Simulation summary

When RuCoNi3Al5 [Amm2] (+3% uniaxial strain along [010]) is calculated with PBEsol, the calculated energy band gap is 0.00 eV.